Calculated properties

Crystal & System & Method & Remark & Result \\
\hline
the reaction cyclo[C(CH2CH3)(O)CCHCHCHCH]* → cyclo[C(CH2CH3)(O)CCCHCHCH]* + H* on Mo(321) & - & harmonic transition-state theory on rev-vdW-DF2 & this method missed its lab check on barriers & log10 of the forward rate constant in s⁻¹ (200 °C) 7.9; log10 of the forward rate constant in s⁻¹ (300 °C) 8.9; log10 of the forward rate constant in s⁻¹ (400 °C) 9.7; log10 of the backward rate constant in s⁻¹ (300 °C, per site at unit coverages) 0.9 \\
formation of cyclo[CCCH₂CH₂CCCH₂CH]* and H* from cyclo[CCCH₂CH₂CCHCH₂CH]* on the Rh(211) facet & - & harmonic transition-state theory on r2SCAN+rVV10//rev-vdW-DF2 & the same calculation in rev-vdW-DF2 missed its lab check on barriers; the slab's lower magnetic state isn't used & log10 of the forward rate constant in s⁻¹ (200 °C) 11.2; log10 of the forward rate constant in s⁻¹ (300 °C) 11.5; log10 of the forward rate constant in s⁻¹ (400 °C) 11.8; log10 of the backward rate constant in s⁻¹ (300 °C, per site at unit coverages) 4.0 \\
reaction Al(Me-amd)(CH3)2* → Al(CH3)2* + Me-amd* on Ru(0001) & Me-amd: N,N'-dimethylacetamidinate & harmonic transition-state theory on optB88-vdW//rev-vdW-DF2 & the same calculation in rev-vdW-DF2 missed its lab check on barriers; a bond is so stretched that an adsorbate may be little more than its pieces & log10 of the forward rate constant in s⁻¹ (200 °C) 10.4; log10 of the forward rate constant in s⁻¹ (300 °C) 11.0; log10 of the forward rate constant in s⁻¹ (400 °C) 11.4 \\
the reaction CH3NH2* → CH3NH* + H* on Si-terminated C54-TiSi2(111) & - & harmonic transition-state theory on rev-vdW-DF2 & this method missed its lab check on barriers & log10 of the forward rate constant in s⁻¹ (200 °C) 5.8; log10 of the forward rate constant in s⁻¹ (300 °C) 7.0; log10 of the forward rate constant in s⁻¹ (400 °C) 7.9; log10 of the backward rate constant in s⁻¹ (300 °C, per site at unit coverages) 2.9; log10 of the reaction probability per collision from the gas (300 °C) -3.1 \\
the reaction Ti(NH2)I2* → TiI2* + NH2* on N/Ti-terminated TiN(100) & - & harmonic transition-state theory on rev-vdW-DF2 & this method missed its lab check on barriers & log10 of the forward rate constant in s⁻¹ (200 °C) -2.2; log10 of the forward rate constant in s⁻¹ (300 °C) 0.4; log10 of the forward rate constant in s⁻¹ (400 °C) 2.3; log10 of the backward rate constant in s⁻¹ (300 °C, per site at unit coverages) 10.9 \\
the reaction NH2* + O* → NH* + OH* on Si-terminated PtSi(011) (axes b < a < c) & - & harmonic transition-state theory on rev-vdW-DF2 & this method missed its lab check on barriers; the surface itself rearranges & log10 of the forward rate constant in s⁻¹ (200 °C, per site at unit coverages) 9.1; log10 of the forward rate constant in s⁻¹ (300 °C, per site at unit coverages) 9.7; log10 of the forward rate constant in s⁻¹ (400 °C, per site at unit coverages) 10.1; log10 of the backward rate constant in s⁻¹ (300 °C, per site at unit coverages) 12.4 \\
the reaction Al(CH3CH(CH2)CH3)F2* → AlF2* + CH3CH(CH2)CH3* on Al-terminated RuAl(100) & - & harmonic transition-state theory on optB88-vdW//rev-vdW-DF2 & the same calculation in rev-vdW-DF2 missed its lab check on barriers & log10 of the forward rate constant in s⁻¹ (200 °C) 1.9; log10 of the forward rate constant in s⁻¹ (300 °C) 3.9; log10 of the forward rate constant in s⁻¹ (400 °C) 5.3; log10 of the backward rate constant in s⁻¹ (300 °C, per site at unit coverages) 9.3; log10 of the reaction probability per collision from the gas (300 °C) 0.0 \\
splitting of chemisorbed CH₂CCH₂ into adsorbed CH₂CCH and a hydrogen adatom on Al-terminated θ-CuAl₂(001) & - & harmonic transition-state theory on RPBE//rev-vdW-DF2 & the surface itself rearranges & log10 of the forward rate constant in s⁻¹ (200 °C) 0.1; log10 of the forward rate constant in s⁻¹ (300 °C) 2.4; log10 of the forward rate constant in s⁻¹ (400 °C) 4.0; log10 of the backward rate constant in s⁻¹ (300 °C, per site at unit coverages) 3.7; log10 of the reaction probability per collision from the gas (300 °C) -3.3 \\
the reaction SiF3CH3* → CH3* + SiF3* on Si-terminated tetragonal WSi2(112) & - & harmonic transition-state theory on RPBE//rev-vdW-DF2 & the reactant is unbound in this method, so this means little & log10 of the forward rate constant in s⁻¹ (200 °C) -6.4; log10 of the forward rate constant in s⁻¹ (300 °C) -3.2; log10 of the forward rate constant in s⁻¹ (400 °C) -1.0 \\
the reaction BHCl2* → BHCl* + Cl* on Ni(111) & - & harmonic transition-state theory on RPBE//rev-vdW-DF2 & - & log10 of the forward rate constant in s⁻¹ (200 °C) 11.5; log10 of the forward rate constant in s⁻¹ (300 °C) 11.7; log10 of the forward rate constant in s⁻¹ (400 °C) 11.9; log10 of the backward rate constant in s⁻¹ (300 °C, per site at unit coverages) 5.1; log10 of the reaction probability per collision from the gas (300 °C) -1.6 \\
Al(N(CH₃)₂)2* + ScI₃* → Al(N(CH₃)₂)2I* + ScI₂* on the Al/Sc-terminated Al₃Sc(111) surface & - & harmonic transition-state theory on optB88-vdW//rev-vdW-DF2 & the same calculation in rev-vdW-DF2 missed its lab check on barriers & log10 of the forward rate constant in s⁻¹ (200 °C, per site at unit coverages) 1.5; log10 of the forward rate constant in s⁻¹ (300 °C, per site at unit coverages) 3.3; log10 of the forward rate constant in s⁻¹ (400 °C, per site at unit coverages) 4.5; log10 of the backward rate constant in s⁻¹ (300 °C, per site at unit coverages) 12.3 \\
the reaction Al(Me-amd)Cl* → AlCl* + Me-amd* on Al/Ir-terminated IrAl(110) & Me-amd: N,N'-dimethylacetamidinate & harmonic transition-state theory on optB88-vdW//rev-vdW-DF2 & the same calculation in rev-vdW-DF2 missed its lab check on barriers & log10 of the forward rate constant in s⁻¹ (200 °C) 9.4; log10 of the forward rate constant in s⁻¹ (300 °C) 10.0; log10 of the forward rate constant in s⁻¹ (400 °C) 10.5; log10 of the backward rate constant in s⁻¹ (300 °C, per site at unit coverages) 11.4 \\
MoSi₂(101̄1) surface reaction (CH₃)₃CNH₂* → (CH₃)₃CNH* + H* (hexagonal crystal structure, Si-terminated slab) & - & harmonic transition-state theory on rev-vdW-DF2 & this method missed its lab check on barriers & log10 of the forward rate constant in s⁻¹ (200 °C) 6.4; log10 of the forward rate constant in s⁻¹ (300 °C) 7.5; log10 of the forward rate constant in s⁻¹ (400 °C) 8.3; log10 of the backward rate constant in s⁻¹ (300 °C, per site at unit coverages) 1.9; log10 of the reaction probability per collision from the gas (300 °C) -0.3 \\
Al(C₂H₅)₂* dissociation to Al(C₂H₅)* + C₂H₅* on Al₃Ti(110)-Al & - & harmonic transition-state theory on optB88-vdW//rev-vdW-DF2 & the same calculation in rev-vdW-DF2 missed its lab check on barriers; no saddle, as the path falls straight to the products & log10 of the forward rate constant in s⁻¹ (200 °C) 11.9; log10 of the forward rate constant in s⁻¹ (300 °C) 11.9; log10 of the forward rate constant in s⁻¹ (400 °C) 11.9; log10 of the backward rate constant in s⁻¹ (300 °C, per site at unit coverages) 11.8 \\
elementary step SiClI₃* + * → SiI₃* + Cl* on NbSi₂(101̄2) with Si termination & - & harmonic transition-state theory on rev-vdW-DF2 & this method missed its lab check on barriers; the path may rise further; only an estimate, as no saddle converged & log10 of the forward rate constant in s⁻¹ (200 °C) 11.1; log10 of the forward rate constant in s⁻¹ (300 °C) 11.4; log10 of the forward rate constant in s⁻¹ (400 °C) 11.5; log10 of the backward rate constant in s⁻¹ (300 °C, per site at unit coverages) -1.3; log10 of the reaction probability per collision from the gas (300 °C) 0.0 \\
the reaction iPr-dad* → CH3CH(CH3)NCHCNCH(CH3)CH3* + H* on Si-terminated NiSi2(111) & iPr-dad: 1,4-diisopropyl-1,4-diazabutadiene & harmonic transition-state theory on r2SCAN+rVV10//rev-vdW-DF2 & the same calculation in rev-vdW-DF2 missed its lab check on barriers & log10 of the forward rate constant in s⁻¹ (200 °C) 2.1; log10 of the forward rate constant in s⁻¹ (300 °C) 4.0; log10 of the forward rate constant in s⁻¹ (400 °C) 5.4; log10 of the backward rate constant in s⁻¹ (300 °C, per site at unit coverages) 7.0; log10 of the reaction probability per collision from the gas (300 °C) 0.0 \\
surface reaction SiH₃SiHSiH₃_ads → SiH₃SiH_ads + SiH₃_ads at the Co/Si-terminated (110) surface of CoSi₂ & - & harmonic transition-state theory on r2SCAN+rVV10//rev-vdW-DF2 & the same calculation in rev-vdW-DF2 missed its lab check on barriers; an adsorbate has partly split; the barrier may be far too high, as the path may not begin at the reactant's lowest pose; no saddle, as the path falls straight to the products & log10 of the forward rate constant in s⁻¹ (200 °C) 3.7; log10 of the forward rate constant in s⁻¹ (300 °C) 5.4; log10 of the forward rate constant in s⁻¹ (400 °C) 6.6 \\
Ta(NH₂)F₃* → TaF₃* + NH₂* on the N-terminated ε-TaN(101̄1) surface & - & harmonic transition-state theory on RPBE//rev-vdW-DF2 & - & log10 of the forward rate constant in s⁻¹ (200 °C) 5.2; log10 of the forward rate constant in s⁻¹ (300 °C) 6.6; log10 of the forward rate constant in s⁻¹ (400 °C) 7.6; log10 of the backward rate constant in s⁻¹ (300 °C, per site at unit coverages) 4.6 \\
reaction HCOOH* + Cl* → HCOO* + HCl* on the Ir(111) surface & - & harmonic transition-state theory on rev-vdW-DF2 & this method missed its lab check on barriers & log10 of the forward rate constant in s⁻¹ (200 °C, per site at unit coverages) 8.7; log10 of the forward rate constant in s⁻¹ (300 °C, per site at unit coverages) 9.8; log10 of the forward rate constant in s⁻¹ (400 °C, per site at unit coverages) 10.4 \\
AlH(CH₃)₂I* + TiI₃* ⟶ Ti(CH₃)I₃* + AlH(CH₃)I* step at the Al-terminated γ-TiAl (110) slab & - & harmonic transition-state theory on r2SCAN+rVV10//rev-vdW-DF2 & the same calculation in rev-vdW-DF2 missed its lab check on barriers; an adsorbate has partly split; the energy of spin polarization is rev-vdW-DF2's; only an estimate, as no saddle converged; the slab's lower magnetic state isn't used & log10 of the forward rate constant in s⁻¹ (200 °C, per site at unit coverages) 10.4; log10 of the forward rate constant in s⁻¹ (300 °C, per site at unit coverages) 10.7; log10 of the forward rate constant in s⁻¹ (400 °C, per site at unit coverages) 11.0 \\
splitting of surface-bound SiI₃N(CH₃)₂ into surface-bound N(CH₃)₂ and SiI₃ on the Si-terminated (210) face of TiSi (b shortest, a longest) & - & harmonic transition-state theory on RPBE//rev-vdW-DF2 & only an estimate, as no saddle converged; further bonds break past the saddle & log10 of the forward rate constant in s⁻¹ (200 °C) 1.0; log10 of the forward rate constant in s⁻¹ (300 °C) 3.0; log10 of the forward rate constant in s⁻¹ (400 °C) 4.4; log10 of the reaction probability per collision from the gas (300 °C) -16.7 \\
the reaction SiClF* → SiF* + Cl* on Si-terminated Mo3Si(110) & - & harmonic transition-state theory on rev-vdW-DF2 & this method missed its lab check on barriers & log10 of the forward rate constant in s⁻¹ (200 °C) 8.1; log10 of the forward rate constant in s⁻¹ (300 °C) 8.9; log10 of the forward rate constant in s⁻¹ (400 °C) 9.5; log10 of the backward rate constant in s⁻¹ (300 °C, per site at unit coverages) 9.5 \\
Ta(CH₃O)* + H* → Ta* + CH₃OH* step on the Al-terminated (110) facet of Al₃Ta & - & harmonic transition-state theory on rev-vdW-DF2 & this method missed its lab check on barriers; only an estimate, as no saddle converged & log10 of the forward rate constant in s⁻¹ (200 °C, per site at unit coverages) -8.4; log10 of the forward rate constant in s⁻¹ (300 °C, per site at unit coverages) -4.7; log10 of the forward rate constant in s⁻¹ (400 °C, per site at unit coverages) -2.2; log10 of the backward rate constant in s⁻¹ (300 °C, per site at unit coverages) 9.0 \\
reaction CHCHCHO* + O* → CCHCHO* + OH* on the Cu(111) surface & - & harmonic transition-state theory on optB88-vdW//rev-vdW-DF2 & the same calculation in rev-vdW-DF2 missed its lab check on barriers & log10 of the forward rate constant in s⁻¹ (200 °C, per site at unit coverages) 4.0; log10 of the forward rate constant in s⁻¹ (300 °C, per site at unit coverages) 5.6; log10 of the forward rate constant in s⁻¹ (400 °C, per site at unit coverages) 6.8; log10 of the backward rate constant in s⁻¹ (300 °C, per site at unit coverages) 3.7 \\
Mo(NH₂)F(a) + H(a) → Mo(NH₂)(a) + HF(a) step on a β-Mo₂N(001) slab with both Mo and N in the terminating layer & - & harmonic transition-state theory on RPBE//rev-vdW-DF2 & the saddle is only one stage's, and another may be higher; DFT didn't follow the whole path & log10 of the forward rate constant in s⁻¹ (200 °C, per site at unit coverages) -9.6; log10 of the forward rate constant in s⁻¹ (300 °C, per site at unit coverages) -5.4; log10 of the forward rate constant in s⁻¹ (400 °C, per site at unit coverages) -2.4; log10 of the backward rate constant in s⁻¹ (300 °C, per site at unit coverages) 13.1 \\
reaction CH4* → CH3* + H* on Si-terminated ZrSi2(021) (axes c < a < b) & - & harmonic transition-state theory on r2SCAN+rVV10//rev-vdW-DF2 & the same calculation in rev-vdW-DF2 missed its lab check on barriers & log10 of the forward rate constant in s⁻¹ (200 °C) -2.2; log10 of the forward rate constant in s⁻¹ (300 °C) -0.2; log10 of the forward rate constant in s⁻¹ (400 °C) 1.3; log10 of the backward rate constant in s⁻¹ (300 °C, per site at unit coverages) -6.3; log10 of the reaction probability per collision from the gas (300 °C) -11.5 \\
the reaction CH2CO* → CH2* + CO* on W(110) & - & harmonic transition-state theory on RPBE//rev-vdW-DF2 & - & log10 of the forward rate constant in s⁻¹ (200 °C) 6.6; log10 of the forward rate constant in s⁻¹ (300 °C) 7.8; log10 of the forward rate constant in s⁻¹ (400 °C) 8.6; log10 of the backward rate constant in s⁻¹ (300 °C, per site at unit coverages) 4.0; log10 of the reaction probability per collision from the gas (300 °C) 0.0 \\
CH₂NH₂* ⟶ CH₂NH* + H* at the Si-terminated (011) facet of IrSi (lattice constants b < a < c) & - & harmonic transition-state theory on optB88-vdW//rev-vdW-DF2 & the same calculation in rev-vdW-DF2 missed its lab check on barriers & log10 of the forward rate constant in s⁻¹ (200 °C) 4.4; log10 of the forward rate constant in s⁻¹ (300 °C) 5.9; log10 of the forward rate constant in s⁻¹ (400 °C) 7.0; log10 of the backward rate constant in s⁻¹ (300 °C, per site at unit coverages) 5.9 \\
scission of chemisorbed Ta(CH₃O) into adsorbed Ta and adsorbed CH₃O on Si-terminated TaSi₂(101̄2) & - & harmonic transition-state theory on rev-vdW-DF2 & this method missed its lab check on barriers; the saddle has no imaginary mode on a rigid slab; the barrier may be too low, as DFT didn't follow the whole path & log10 of the forward rate constant in s⁻¹ (200 °C) -7.7; log10 of the forward rate constant in s⁻¹ (300 °C) -4.4; log10 of the forward rate constant in s⁻¹ (400 °C) -2.0; log10 of the backward rate constant in s⁻¹ (300 °C, per site at unit coverages) 6.1 \\
surface reaction C₂H₅_ads → CH₃_ads + CH₂_ads at the Al/Co-terminated (110) surface of CoAl & - & harmonic transition-state theory on rev-vdW-DF2 & this method missed its lab check on barriers & log10 of the forward rate constant in s⁻¹ (200 °C) 1.3; log10 of the forward rate constant in s⁻¹ (300 °C) 3.4; log10 of the forward rate constant in s⁻¹ (400 °C) 4.8; log10 of the backward rate constant in s⁻¹ (300 °C, per site at unit coverages) 1.9 \\